PBEsol on HSE06 geometries run on rock-salt magnesium monoxide, complex formed by Na substituting for Mg and Na substituting for Mg (NaMg–NaMg), charge 0, spin 1, about D2h symmetry, nucleus: Na with 6 O at 2.20 to 2.30 Å, part of the defect, 2.3 Å from the atom with the most spin, mean of 2 alike (remark: HSE06, which gave the structure, may spread the hole too far; not a gapped ground state in this method; the isotropic part lacks core polarization) finished: isotropic ²³Na hyperfine coupling a = -4.94 MHz, axial ²³Na hyperfine coupling b (A∥ = a + 2b) = -0.45 MHz
PBEsol on HSE06 geometries run on zinc-blende GaAs [F-43m], Na on Ga's site, charge -1, spin 1/2, about C3v symmetry, nucleus: Na with 4 As at 2.65 to 2.68 Å, part of the defect, 2.68 Å from the atom with the most spin (remark: the isotropic part lacks core polarization) finished: isotropic ²³Na hyperfine coupling a = 8.35 MHz, axial ²³Na hyperfine coupling b (A∥ = a + 2b) = 6.66 MHz